First-principles data

The (1 0 0) face of AgPS (Pnma) (5.9 Å thick) was studied in r²SCAN+rVV10, where its theoretical VBM–CBM gap equals 0.15 eV.